We ran LDA on a neutral Y antisite on the Na site (site 1 of 2) in ScYNa2Se4 (P2/m, #10) (32-atom cell, chemical potentials of the pure elements) (remark: doubtful: it includes the strain energy of another functional's geometry) and found that its E_form is -0.5 eV. We ran LDA on a neutral vacancy on the Zn sublattice in ZnCdMgSe3 (Cm, #8) (36-atom cell, chemical potentials of the pure elements) (remark: doubtful: it includes the strain energy of another functional's geometry) and found that its E_form is 3.8 eV.